| compound | space group | functional | largest linear electro-optic coefficient [pm/V] | largest EO figure of merit n³r [pm/V] | maximum electro-optic figure of merit n³r/ε (ε along the field) [pm/V] |
|---|---|---|---|---|---|
| RuSi4P4 | P1 | r2SCAN | 0.87 | 42.5 | 2.75 |
| TeO3 | P6322 | r2SCAN | 0.41 | 4.58 | 0.41 |
| MgInGaF6 | P312 | r2SCAN | 1.92 | 7.27 | 0.82 |
| itsiite (Ba2CaSi4B2O14) | - | r2SCAN | 0.71 | 3.08 | 0.42 |
| CdZn4Se5 | I-4m2 | r2SCAN | 3.30 | 54.3 | 5.59 |
| ZrWMoO8 (zirconium tungsten molybdate) | P3m1 | r2SCAN and r2SCAN+rVV10 | 1.10 | 8.29 | 0.67 |
| Al2TiO5 (aluminium titanate) | Cmc21 | r2SCAN | 3.21 | 23.6 | 1.80 |
| RbGeIO6 | P312 | r2SCAN | 0.55 | 3.01 | 0.37 |
| Lu3Y13O24 | C2 | r2SCAN | 0.22 | 1.65 | 0.13 |
| W2MoSe6 | P3m1 | r2SCAN and r2SCAN+rVV10 | 0.14 | 1.85 | 0.33 |
| CuZn3InS5 | P1 | r2SCAN | 1.58 | 25.2 | 2.64 |
| 4H-zinc(II) selenide | - | r2SCAN | 2.76 | 44.5 | 4.67 |